{"formula": "amorphous indium gallium zinc oxide with an atomic ratio of In:Ga:Zn = 2:1:1", "case": "Zn atom (neighbours O at 1.99, 2.02, 2.04, 2.05 and 2.15 Å; nearest metal Ga at 2.75 Å), quenched sample no. 8, free of defects", "xc": "LAK ΔSCF on r2SCAN geometries", "remark": "not checked against measurements; a learned potential made the glass", "Zn 2p XPS binding energy shift vs. the mean over Zn atoms in the defect-free film [eV]": -0.56}